DFT results

Ir(111)-(2×2) with 0.25 ML of O in fcc sites, surface Ir atom (bonded to 9 Ir, and to C of the adsorbate; 1.0 Å below the adsorbate-free surface's top heavy atom) beside intact adsorbed dicobalt hexacarbonyl tert-butylacetylene, adsorption density 0.98 nm⁻² / r²SCAN ΔSCF on r²SCAN+rVV10 geometries (remark: its lab check passed, but had no case like this; at best metastable, as a reacted form is lower) / core-level Ir 4f7/2 binding energy (from the Fermi level, calibrated to one measured line): 60.47 eV / core-level Ir 4f7/2 binding-energy shift (relative to the substrate's own line): -0.34 eV / initial-state part of the Ir 4f7/2 shift (relative to the substrate's own line): -0.52 eV / final-state (screening) part of the Ir 4f7/2 shift (relative to the substrate's own line): 0.18 eV